Relaxed structures from a DFT study of an O vacancy near the interface of Al2O3 on Al0.25Ga0.75N(0001)

They can include metastable forms and reference structures, such as a clean host or a free molecule. Learned potentials proposed many of the starting structures, and made any amorphous part.

A periodic cell (Al71Ga56H4N75O78), relaxed in HSE06:
284
Lattice="11.4785 0 0 -0.4415 11.47 0 -0.3357 -0.4538 23.5157" pbc="T T T"
N 3.485 0.884 0.016
N 5.569 3.177 0.044
N 2.524 3.998 0.121
N 10.944 4.791 0.118
N 7.835 5.493 0.07
N 0.796 10.088 0.064
N 0.351 1.68 0.208
N 8.717 2.396 0.159
N 4.703 6.289 0.209
N 6.912 8.592 0.186
N 6.528 0.161 0.323
N 1.727 7.079 0.285
N 10.032 7.842 0.33
N 3.939 9.326 0.255
N 9.108 10.92 0.33
Al 5.166 1.456 0.733
Ga 2.178 2.177 0.729
Ga 7.34 3.717 0.692
Ga 10.47 3.003 0.758
Ga 4.314 4.462 0.773
Ga 1.215 5.252 0.81
Ga 9.563 5.997 0.812
Ga 6.531 6.762 0.784
Ga 2.559 10.622 0.763
Ga 10.95 11.336 0.813
Al 8.275 0.716 0.887
Al 3.478 7.571 0.853
Ga 0.347 8.35 0.857
Ga 8.657 9.091 0.903
Al 5.657 9.833 0.866
N 5.16 1.39 2.678
N 2.145 2.165 2.704
N 10.506 2.966 2.71
N 7.387 3.723 2.691
N 4.305 4.487 2.73
N 6.512 6.796 2.738
N 3.388 7.556 2.737
N 2.542 10.664 2.723
N 8.231 0.678 2.764
N 1.23 5.297 2.761
N 9.602 6.009 2.766
N 0.383 8.303 2.797
N 8.713 9.086 2.819
N 5.649 9.886 2.751
N 10.94 11.365 2.755
Al 6.491 0.177 3.344
Al 3.433 0.925 3.343
Ga 5.627 3.19 3.326
Ga 0.356 1.693 3.358
Ga 8.724 2.472 3.357
Ga 2.541 3.972 3.352
Ga 10.94 4.743 3.386
Ga 7.82 5.5 3.362
Ga 4.743 6.279 3.357
Al 1.672 7.04 3.379
Ga 10.059 7.802 3.387
Ga 6.941 8.575 3.412
Ga 3.857 9.361 3.353
Ga 0.801 10.111 3.405
Ga 9.153 10.885 3.396
N 6.51 0.17 5.246
N 3.395 0.887 5.262
N 0.305 1.716 5.315
N 8.773 2.471 5.315
N 5.635 3.209 5.284
N 2.537 3.971 5.303
N 10.919 4.701 5.345
N 7.801 5.54 5.316
N 4.786 6.309 5.312
N 1.657 7.028 5.276
N 10.027 7.832 5.337
N 3.83 9.378 5.3
N 9.164 10.834 5.347
N 6.977 8.557 5.363
N 0.82 10.12 5.35
Ga 8.276 0.674 5.925
Ga 5.167 1.423 5.904
Ga 2.09 2.186 5.949
Al 10.496 2.952 5.948
Ga 7.405 3.728 5.921
Ga 4.312 4.505 5.901
Ga 9.595 6.02 5.924
Al 6.518 6.8 5.918
Ga 3.421 7.574 5.923
Ga 0.343 8.317 5.944
Al 8.726 9.08 5.933
Ga 5.616 9.86 5.926
Al 2.547 10.619 5.938
Ga 11.382 -0.087 5.963
Ga 1.216 5.249 5.959
N 4.264 4.495 7.841
N 6.522 6.803 7.806
N 8.747 9.095 7.827
N 2.568 10.586 7.842
N -0.063 -0.056 7.919
N 8.275 0.7 7.884
N 5.152 1.44 7.854
N 2.054 2.218 7.926
N 10.491 2.899 7.859
N 7.43 3.696 7.874
N 1.247 5.22 7.933
N 9.609 6.005 7.865
N 3.426 7.61 7.866
N 0.347 8.303 7.891
N 5.566 9.863 7.875
Ga 5.618 3.232 8.441
Ga 4.742 6.304 8.447
Ga 6.954 8.615 8.437
Ga 6.49 0.181 8.5
Ga 3.391 0.907 8.51
Al 0.324 1.684 8.54
Al 8.74 2.443 8.46
Al 2.568 3.963 8.483
Ga 10.903 4.714 8.505
Ga 7.83 5.521 8.47
Ga 1.69 7.048 8.537
Ga 10.054 7.787 8.5
Al 3.844 9.339 8.517
Ga 0.801 10.085 8.535
Ga 9.188 10.883 8.496
N 8.767 2.465 10.344
N 5.598 3.261 10.378
N 2.65 3.969 10.396
N 7.803 5.537 10.422
N 4.769 6.277 10.36
N 10.051 7.757 10.448
N 6.937 8.705 10.371
N 3.841 9.354 10.42
N 9.209 10.887 10.443
N 6.451 0.194 10.459
N 3.362 0.872 10.479
N 0.298 1.679 10.492
N 10.866 4.69 10.476
N 1.691 7.015 10.495
N 0.835 10.037 10.499
Ga 7.396 3.714 10.915
Ga 1.23 5.194 10.889
Ga 5.119 1.502 11.014
Al 10.449 2.927 11.039
Al 4.383 4.559 10.989
Ga 6.498 6.878 10.952
Ga 8.746 9.111 10.987
Al 5.572 9.896 10.982
Ga 8.269 0.682 11.054
Ga 2.083 2.217 11.056
Ga 0.338 8.241 11.125
Al 2.547 10.57 11.1
Ga -0.064 -0.184 11.171
Ga 9.534 6.006 11.157
Ga 3.493 7.519 11.279
H 8.295 0.708 12.595
O 1.138 4.968 12.721
O 6.607 7.431 12.716
O 5.316 9.952 12.738
O 4.747 2.005 12.838
O 7.331 3.371 12.75
O 4.745 4.78 12.761
O 9.085 8.983 12.816
O 10.401 2.966 12.869
O 2.565 10.771 12.893
O 1.878 2.403 12.989
O 8.992 6.121 12.999
O 0.221 7.882 13.037
O -0.25 10.751 12.99
Al 8.197 7.665 13.547
Al 5.686 3.383 13.631
Al 3.977 6.202 13.607
Al 8.75 2.856 13.749
Al 0.515 3.538 13.653
Al 0.827 6.374 13.756
Al 5.48 8.455 13.764
Al 4.119 10.808 13.848
Al 10.593 9.214 13.927
Al 3.336 2.144 13.967
Al 1.142 11.146 14.17
O 8.718 1.285 14.623
O -0.374 5.375 14.59
O 2.44 6.267 14.57
O 5.589 0.402 14.829
O 4.171 3.466 14.847
Al 9.329 5.713 14.785
O 5.09 6.912 14.772
O 7.017 8.614 14.771
O 4.243 9.345 14.848
O 3.164 0.634 14.95
O 9.02 3.971 15.045
O 9.571 7.604 14.988
O 0.482 0.804 15.078
O 6.716 2.908 15.079
O 0.749 9.643 15.109
O 9.513 10.207 15.121
Al 10.202 0.461 15.251
Al 7.081 1.092 15.443
O 0.843 3.361 15.39
O 7.488 5.857 15.526
Al 8.064 9.562 15.876
Al 6.517 7.26 15.991
Al 7.501 4.141 16.18
Al -0.113 4.754 16.312
Al 4.558 0.758 16.36
Al 2.378 6.362 16.357
O 7.306 11.021 16.426
Al 4.025 9.042 16.542
Al 0.564 1.945 16.563
Al 4.349 3.846 16.573
O 2.521 8.11 16.707
O 10.328 1.299 16.773
O 9.746 5.693 16.813
O 0.762 6.16 16.813
Al 0.984 9.1 16.758
Al 9.644 7.467 16.915
O 6.181 1.344 17.045
O 7.987 8.174 16.987
O 3.822 2.25 17.134
O 5.926 4.405 17.223
O 3.273 5.122 17.24
O 5.297 7.927 17.188
O 10.8 8.778 17.296
O 3.972 10.664 17.297
O -0.194 3.429 17.548
O 8.497 3.706 17.662
Al 7.183 0.292 17.943
Al 9.624 2.393 17.95
O 1.516 1.335 18.005
O 1.559 9.801 18.348
Al 9.078 5.243 18.559
O 8.504 1.115 18.655
Al 3.266 2.232 18.814
O 9.724 7.112 18.858
Al 5.061 7.58 18.925
Al 5.883 4.54 19.044
Al 10.283 9.218 18.973
Al 1.526 -0.087 19.097
O 5.91 10.708 19.091
O 2.11 3.603 19.195
Al 2.918 5.23 19.226
O 3.739 8.73 19.242
O 8.684 10.021 19.212
Al 4.09 10.568 19.216
O -0.631 10.93 19.181
Al 0.283 3.377 19.333
O 4.64 5.917 19.276
O 1.672 6.566 19.342
O 3.398 0.519 19.468
O 10.568 2.071 19.477
O 4.787 3.187 19.529
O 10.64 4.847 19.494
Al 1.939 8.368 19.517
Al 9.855 0.403 19.573
O 7.521 5.115 19.571
Al -0.193 6.577 19.699
Al 7.111 9.599 19.724
O 6.479 8.015 19.796
O 0.113 8.431 19.953
O 1.583 -0.353 21.015
O 6.707 2.003 21.227
O 0.547 3.54 21.212
O 3.038 5.042 21.166
O 3.977 10.522 21.187
O 9.286 0.527 21.294
O 2.044 8.583 21.337
O 3.394 2.201 21.422
Al 5.217 2.855 21.419
O 5.78 4.68 21.42
Al 3.177 0.371 21.55
O 8.927 3.765 21.477
Al 7.578 5.041 21.515
O 10.801 6.287 21.459
O 7.232 9.666 21.493
O 8.004 6.84 21.603
O 4.812 7.553 21.594
O 10.015 9.193 21.624
Al 0.47 9.514 21.63
Al 10.584 4.463 21.718
Al 8.321 2.037 21.78
Al 2.236 3.559 21.754
Al 6.612 7.987 21.757
Al 4.456 5.809 21.86
Al 3.661 8.917 21.906
Al 9.614 7.457 22.02
Al 8.74 10.392 22.027
H 0.009 1.203 22.704
H 6.22 -0.312 22.815
H 1.361 6.648 22.782

A periodic cell (Al142Ga112H8N150O157, charge +2), relaxed in HSE06:
569
Lattice="11.037 11.47 0 -11.92 11.47 0 -0.3357 -0.4538 23.5157" pbc="T T T"
N -8.433 12.359 0.022
N 3.046 12.354 0.019
N 5.132 14.649 0.045
N -6.349 14.654 0.047
N 2.526 4.002 0.135
N -0.531 4.794 0.128
N -3.642 5.495 0.071
N 0.797 10.09 0.068
N 2.085 15.469 0.122
N -0.973 16.265 0.12
N -4.084 16.968 0.074
N 0.359 21.565 0.071
N 0.355 1.684 0.212
N 4.708 6.293 0.212
N -4.567 8.594 0.189
N 6.916 8.596 0.195
N -0.091 13.153 0.205
N -3.204 13.87 0.161
N 8.279 13.869 0.16
N 4.263 17.76 0.209
N 1.731 7.082 0.295
N -1.445 7.845 0.336
N -7.539 9.331 0.255
N 3.942 9.328 0.264
N -2.372 10.924 0.333
N 9.113 10.924 0.336
N -5.392 11.636 0.326
N 6.09 11.633 0.328
N 1.288 18.553 0.286
N -1.882 19.317 0.331
Al -6.752 12.931 0.734
Al 4.728 12.93 0.73
Ga -9.741 13.65 0.734
Ga 1.736 13.65 0.725
Ga -4.576 15.191 0.694
Ga 6.901 15.189 0.69
Ga -1.008 3.004 0.759
Ga 1.216 5.256 0.818
Ga -1.917 6 0.812
Ga -4.947 6.764 0.782
Ga -8.915 10.626 0.766
Ga 2.56 10.625 0.765
Ga -0.53 11.341 0.807
Ga -1.449 14.477 0.755
Ga -7.603 15.938 0.778
Ga 3.874 15.934 0.769
Ga 0.777 16.725 0.807
Ga -2.351 17.472 0.811
Ga -5.385 18.237 0.789
Ga -0.965 22.811 0.817
Al 3.482 7.574 0.859
Ga 0.348 8.353 0.859
Ga -2.823 9.096 0.901
Ga 8.665 9.096 0.904
Al -5.822 9.837 0.864
Al 5.659 9.837 0.871
Al -3.645 12.19 0.887
Al 7.838 12.189 0.887
Al 3.04 19.045 0.851
Ga -0.088 19.825 0.858
N -0.971 2.968 2.713
N 4.31 4.494 2.741
N -4.965 6.799 2.739
N 6.514 6.8 2.748
N -8.934 10.671 2.728
N 2.545 10.668 2.729
N -6.757 12.869 2.68
N 4.723 12.865 2.676
N -9.773 13.641 2.71
N 1.705 13.64 2.701
N -1.413 14.443 2.71
N -4.531 15.199 2.696
N 6.948 15.196 2.692
N 3.867 15.961 2.73
N 2.95 19.033 2.738
N 1.232 5.303 2.773
N -1.877 6.012 2.767
N 3.392 7.561 2.75
N 0.385 8.306 2.803
N -2.765 9.092 2.818
N 8.718 9.092 2.822
N -5.829 9.893 2.752
N 5.651 9.89 2.76
N -0.539 11.373 2.751
N 10.943 11.372 2.76
N -3.688 12.156 2.766
N 7.794 12.152 2.766
N 0.791 16.774 2.761
N -2.316 17.486 2.768
N -0.055 19.78 2.8
Ga 2.544 3.974 3.349
Al -5.427 11.654 3.34
Al 6.054 11.657 3.338
Al -8.483 12.402 3.342
Al 2.995 12.405 3.333
Ga -0.083 13.17 3.349
Ga -6.287 14.664 3.326
Ga 5.189 14.665 3.319
Ga 2.101 15.448 3.342
Ga 0.358 1.698 3.359
Ga -0.541 4.745 3.379
Ga -3.658 5.502 3.356
Ga 4.746 6.286 3.362
Al 1.674 7.045 3.382
Ga -1.424 7.806 3.376
Ga -4.537 8.579 3.404
Ga 6.949 8.58 3.408
Ga -7.619 9.367 3.35
Ga 3.86 9.367 3.354
Ga 0.798 10.119 3.391
Ga -2.325 10.891 3.389
Ga 9.158 10.891 3.396
Ga -3.192 13.948 3.354
Ga 8.284 13.946 3.355
Ga -0.976 16.22 3.379
Ga -4.093 16.974 3.361
Ga 4.303 17.754 3.351
Al 1.234 18.516 3.376
Ga -1.856 19.278 3.384
Ga 0.362 21.587 3.402
N -5.407 11.65 5.245
N 6.075 11.651 5.242
N 0.309 1.722 5.321
N -2.702 2.474 5.317
N 2.543 3.974 5.308
N -0.561 4.704 5.342
N -3.675 5.542 5.313
N -6.691 6.314 5.311
N 4.788 6.318 5.336
N 1.662 7.036 5.294
N -1.456 7.836 5.329
N -7.645 9.389 5.304
N 3.834 9.385 5.32
N 0.816 10.13 5.339
N -2.314 10.84 5.344
N -8.519 12.368 5.264
N 2.959 12.371 5.253
N -0.133 13.194 5.31
N -3.143 13.948 5.318
N -6.28 14.686 5.292
N 5.197 14.683 5.281
N 2.097 15.448 5.297
N -0.997 16.18 5.342
N -4.113 17.016 5.321
N 1.219 18.508 5.278
N -1.888 19.31 5.339
N -4.5 8.563 5.357
N 6.987 8.562 5.364
N -10.657 10.129 5.35
N 9.169 10.84 5.353
Ga 2.092 2.188 5.947
Al -0.982 2.954 5.945
Ga -4.07 3.732 5.914
Ga 4.316 4.502 5.892
Ga 1.211 5.241 5.935
Ga -1.884 6.024 5.915
Al -4.956 6.805 5.905
Al 6.532 6.809 5.911
Ga -8.053 7.583 5.914
Ga 3.423 7.582 5.921
Ga 0.327 8.335 5.914
Al -2.755 9.086 5.922
Al 8.735 9.087 5.933
Ga -5.854 9.869 5.913
Ga 5.638 9.874 5.903
Al -8.931 10.632 5.927
Al 2.538 10.642 5.91
Ga -3.641 12.15 5.918
Ga 7.84 12.151 5.924
Ga -6.749 12.898 5.903
Ga 4.73 12.901 5.898
Ga 1.65 13.666 5.936
Al -1.418 14.431 5.938
Ga -4.507 15.205 5.917
Ga 3.873 15.977 5.886
Ga 0.779 16.726 5.945
Ga -2.315 17.499 5.919
Ga -0.096 19.799 5.937
Ga -0.092 -0.081 5.964
Ga -0.541 11.394 5.951
N -4.95 6.806 7.796
N 6.533 6.812 7.812
N -2.735 9.1 7.821
N 8.752 9.1 7.835
N -8.913 10.612 7.833
N 2.552 10.621 7.814
N 3.826 15.965 7.83
N -0.057 -0.05 7.927
N 2.059 2.229 7.933
N -0.985 2.901 7.861
N -4.045 3.697 7.87
N 4.272 4.498 7.851
N 1.24 5.21 7.919
N -1.865 6.009 7.86
N -8.047 7.626 7.871
N 3.422 7.622 7.934
N 0.324 8.325 7.868
N -5.898 9.882 7.867
N 5.593 9.881 7.858
N -0.507 11.422 7.912
N -3.641 12.177 7.882
N 7.839 12.173 7.889
N -6.763 12.918 7.864
N 4.717 12.913 7.855
N 1.615 13.701 7.918
N -1.417 14.379 7.852
N -4.482 15.176 7.88
N 0.809 16.7 7.926
N -2.301 17.486 7.867
N -0.093 19.79 7.891
Ga -6.725 6.298 8.409
Ga 4.782 6.279 8.396
Ga 1.607 7.034 8.437
Ga -4.525 8.616 8.429
Ga 6.968 8.628 8.44
Al 3.861 9.427 8.41
Al -3.162 13.917 8.441
Ga -6.287 14.699 8.441
Ga 5.182 14.707 8.435
Al 0.328 1.69 8.542
Al -2.735 2.446 8.458
Al 2.569 3.966 8.48
Ga -0.589 4.709 8.5
Ga -3.645 5.52 8.459
Ga -1.444 7.794 8.494
Al -7.625 9.38 8.471
Ga -10.668 10.096 8.539
Ga 0.794 10.101 8.518
Ga -2.291 10.885 8.487
Ga 9.196 10.89 8.5
Ga -5.419 11.663 8.502
Ga 6.061 11.668 8.505
Ga -8.527 12.391 8.515
Ga 2.95 12.405 8.502
Al -0.111 13.161 8.529
Al 2.129 15.443 8.472
Ga -1.008 16.191 8.496
Ga -4.069 16.998 8.464
Ga 1.239 18.526 8.504
Ga -1.857 19.267 8.506
N -2.707 2.463 10.344
N -6.712 6.274 10.332
N 3.846 9.435 10.341
N -3.125 13.939 10.324
N 2.66 3.992 10.397
N -3.67 5.53 10.409
N 4.759 6.31 10.395
N -1.429 7.755 10.444
N -4.543 8.695 10.365
N 6.941 8.702 10.384
N -7.625 9.419 10.373
N -2.268 10.878 10.437
N 5.159 14.733 10.375
N -6.309 14.753 10.392
N 2.209 15.448 10.386
N -4.116 17.02 10.423
N 0.306 1.688 10.497
N -0.606 4.695 10.476
N 1.644 7.022 10.451
Ga 3.42 7.618 10.533
N -10.621 10.048 10.512
N 0.84 10.039 10.485
N 9.219 10.888 10.452
N -5.458 11.686 10.479
N 6.011 11.658 10.477
N -8.551 12.372 10.498
N 2.924 12.357 10.478
N -0.131 13.146 10.484
N -1.042 16.172 10.474
N 1.254 18.501 10.482
N -1.855 19.233 10.459
Ga -4.078 3.713 10.912
Ga 1.221 5.185 10.89
Ga -4.977 6.861 10.947
Ga -4.485 15.184 10.873
Ga 0.799 16.673 10.886
Al -1.028 2.928 11.042
Al 4.381 4.562 10.996
Ga 6.527 6.89 10.985
Ga -7.98 7.596 10.97
Ga -2.742 9.104 10.993
Ga 8.763 9.115 11.005
Al -5.88 9.903 10.978
Al 5.593 9.896 10.996
Ga -3.626 12.161 11.045
Ga -6.801 12.99 11.026
Ga 4.682 12.98 11.025
Al -1.444 14.401 11.023
Al 3.94 16.028 10.982
Ga 2.079 2.237 11.071
Ga 0.306 8.269 11.139
Al -8.92 10.606 11.126
Al 2.525 10.611 11.096
Ga 7.839 12.156 11.06
Ga 1.645 13.702 11.057
Ga -0.093 19.726 11.146
Ga -1.95 6.005 11.166
Ga -11.971 11.294 11.179
Ga -0.511 11.287 11.171
Ga -2.371 17.481 11.167
H -3.543 12.209 12.585
H 7.849 12.162 12.602
O 1.188 5.007 12.72
O -4.87 7.326 12.714
O 5.239 9.805 12.733
O -6.117 9.881 12.72
O -4.501 14.8 12.712
O 6.895 14.831 12.744
O -7.091 16.256 12.747
O 0.73 16.461 12.717
O 6.597 7.396 12.755
O -7.593 7.47 12.771
O -2.405 8.944 12.813
O 4.287 16.209 12.752
O -2.831 20.441 12.833
O -1.08 2.98 12.865
O 2.561 10.725 12.888
O -8.858 10.815 12.933
O 4.315 13.456 12.853
O -7.199 13.576 12.884
O -1.472 14.428 12.857
O 1.877 2.477 12.987
O -2.469 6.102 13.003
O 0.255 7.872 13.034
O -0.257 10.716 12.976
O 1.453 13.885 12.987
O -2.924 17.571 13.004
O -0.657 22.219 12.99
O -0.2 19.347 13.06
Al -3.317 7.632 13.547
Al -6.092 14.835 13.524
Al 5.257 14.837 13.625
Al -3.701 19.112 13.575
Al 0.481 3.596 13.673
Al -6.139 8.263 13.69
Al -3.086 14.285 13.716
Al 0.102 15.031 13.665
Al -2.729 2.843 13.752
Al 0.84 6.376 13.785
Al -7.272 10.694 13.815
Al 3.553 17.497 13.792
Al 0.395 17.833 13.791
Al 5.504 8.374 13.851
Al -0.915 9.174 13.948
Al 4.1 10.74 13.869
Al -1.298 20.698 13.935
Al 2.9 13.61 13.976
Al -8.618 13.724 14.008
Al 4.068 5.539 14.177
Al 1.117 11.125 14.167
Al -10.316 11.194 14.197
O -0.362 5.319 14.557
O 2.478 6.251 14.591
O -3.237 12.75 14.629
O 8.273 12.735 14.618
O -0.811 16.788 14.58
O 1.972 17.63 14.647
O -4.501 8.542 14.743
Al -2.146 5.695 14.792
O 5.098 6.798 14.814
O 7.023 8.571 14.816
O 5.155 11.807 14.821
O -6.385 11.864 14.793
O 3.725 14.962 14.847
Al -2.588 17.145 14.805
O -6.363 6.758 14.906
O -7.212 9.288 14.864
O 4.242 9.266 14.871
O 2.726 12.081 14.938
O -7.882 15.291 14.881
O -1.858 7.594 14.976
O -8.831 12.274 15.023
O -2.943 15.4 15.023
O -2.339 19.043 14.997
O 0.453 0.825 15.059
O -2.442 3.944 15.053
O 0.735 9.628 15.11
O -2.005 10.189 15.107
O 9.524 10.194 15.127
O 0.017 12.253 15.067
O -5.329 14.399 15.082
O 6.276 14.357 15.072
O 0.335 21.151 15.124
Al -1.745 11.905 15.261
Al 9.75 11.925 15.266
O 0.879 3.37 15.396
Al -4.883 12.537 15.425
Al 6.639 12.531 15.433
O 0.423 14.808 15.399
O -3.947 5.839 15.526
O -4.425 17.301 15.532
Al -3.472 9.53 15.832
Al 8.092 9.536 15.904
Al -4.961 7.223 16.005
Al 6.571 7.232 16.074
Al -3.972 4.125 16.182
Al -4.435 15.589 16.184
Al -0.117 4.747 16.316
Al -7.409 12.225 16.344
Al -0.541 16.199 16.324
Al 2.351 6.404 16.404
O -4.218 10.997 16.389
O 7.324 10.997 16.433
Al 4.122 12.212 16.361
Al 1.919 17.818 16.418
Al 0.573 1.947 16.556
Al -7.44 9.023 16.555
Al 4.031 9.031 16.586
Al 0.116 13.393 16.562
Al 3.911 15.314 16.589
O -8.959 8.099 16.723
O 2.51 8.132 16.724
Al -7.56 15.369 16.677
O -1.145 1.297 16.783
O -1.719 5.689 16.805
O 0.724 6.198 16.753
Al 0.97 9.122 16.772
O -1.602 12.755 16.768
O -2.173 17.119 16.788
O 0.288 17.631 16.832
Al 0.56 20.585 16.768
Al -1.823 7.47 16.903
Al -2.234 18.898 16.93
O -3.485 8.159 16.965
O -5.763 12.798 17.017
O 5.746 12.792 17.028
O -3.906 19.606 17.008
O 3.388 13.706 17.127
O -8.085 13.763 17.114
O -6.163 7.937 17.217
O 5.307 7.907 17.21
O 5.492 15.869 17.224
O 3.266 5.179 17.278
O -0.685 8.79 17.302
O -7.532 10.663 17.282
O 3.978 10.659 17.302
O -5.981 15.915 17.267
O 2.818 16.567 17.278
O -1.11 20.247 17.29
O -0.184 3.429 17.546
O -0.638 14.876 17.549
O -2.976 3.707 17.664
O -3.434 15.156 17.657
Al -4.757 11.744 17.919
Al 6.752 11.755 17.944
Al -2.307 13.843 17.948
Al -1.851 2.395 17.954
O -10.38 12.812 17.995
O 1.071 12.789 17.998
O -9.917 9.806 18.36
O 1.556 9.808 18.357
Al -2.4 5.249 18.557
O -3.431 12.562 18.632
Al -2.833 16.689 18.562
O 8.066 12.586 18.657
Al -8.669 13.706 18.801
Al 2.83 13.696 18.812
O -2.181 18.534 18.83
O -1.755 7.115 18.852
Al -6.416 7.58 18.942
Al 5.063 7.583 18.957
Al -1.21 9.214 18.98
Al -1.615 20.712 18.962
O -5.585 10.703 19.078
O 5.917 10.705 19.093
Al -10.383 11.393 19.102
Al 1.074 11.384 19.108
Al -6.028 16.022 19.11
Al 5.445 16.013 19.05
O 2.108 3.615 19.192
O -7.745 8.73 19.249
O 3.737 8.735 19.235
O -2.807 10.017 19.218
O 8.696 10.016 19.206
Al -7.402 10.567 19.214
Al 4.096 10.574 19.232
O -0.641 10.924 19.191
O 1.665 15.052 19.212
Al 2.484 16.681 19.247
O -1.064 22.418 19.172
Al 0.282 3.389 19.338
Al 2.914 5.242 19.268
O 4.638 5.924 19.315
O 1.663 6.573 19.331
Al -0.162 14.82 19.34
O 4.202 17.385 19.288
O 1.237 18.026 19.344
O -0.905 2.079 19.479
O -0.835 4.856 19.486
Al 1.933 8.377 19.523
O -8.52 11.999 19.462
O 2.959 11.989 19.471
O -1.371 13.526 19.475
O -7.148 14.665 19.523
O 4.343 14.659 19.523
O -1.273 16.293 19.5
Al 1.495 19.831 19.523
O -3.953 5.118 19.571
Al -2.085 11.858 19.571
Al 9.42 11.883 19.576
O -4.379 16.582 19.586
Al -0.202 6.583 19.709
Al -4.382 9.606 19.733
Al 7.124 9.603 19.733
Al -0.628 18.031 19.694
O -4.997 8.017 19.811
O 6.491 8.019 19.806
O -0.335 19.891 19.942
O 0.108 8.433 19.961
O -10.337 11.124 21.018
O 1.142 11.119 21.02
O 0.549 3.55 21.217
O 3.032 5.048 21.183
O -7.51 10.526 21.186
O 3.98 10.521 21.191
O -5.217 13.479 21.224
O 6.268 13.473 21.225
O 0.102 14.987 21.221
O 2.597 16.504 21.171
O -9.443 8.583 21.34
O 2.045 8.584 21.34
O -2.648 11.997 21.292
O 8.852 12.001 21.295
O -8.527 13.675 21.431
O 2.962 13.668 21.429
Al -6.709 14.32 21.429
Al 4.778 14.324 21.422
O 5.341 16.148 21.419
O -6.135 16.151 21.403
O -2.548 3.768 21.48
Al -3.898 5.044 21.515
O -0.682 6.287 21.464
O -4.259 9.675 21.501
O 7.245 9.671 21.5
O -2.992 15.232 21.486
Al -4.329 16.514 21.528
O -1.118 17.752 21.453
O -3.475 6.842 21.609
O -6.672 7.554 21.597
O 4.817 7.561 21.597
O -1.469 9.195 21.63
Al 0.466 9.517 21.634
Al -8.744 11.844 21.559
Al 2.737 11.842 21.553
O -3.908 18.315 21.611
O -1.893 20.669 21.629
Al 0.031 20.991 21.638
Al -0.894 4.465 21.731
Al -1.332 15.927 21.716
Al 2.234 3.561 21.77
Al -4.869 7.99 21.759
Al 6.621 7.994 21.767
Al -3.602 13.508 21.782
Al 7.882 13.51 21.781
Al 1.795 15.02 21.754
Al 4.462 5.815 21.861
Al -7.822 8.918 21.905
Al 3.661 8.919 21.916
Al 4.016 17.278 21.858
Al -1.868 7.46 22.027
Al -2.746 10.393 22.029
Al 8.752 10.397 22.034
Al -2.295 18.93 22.02
H 0.013 1.207 22.708
H -0.434 12.68 22.701
H 1.367 6.65 22.792
H -5.698 11.161 22.818
H 5.785 11.157 22.82
H 0.921 18.123 22.783
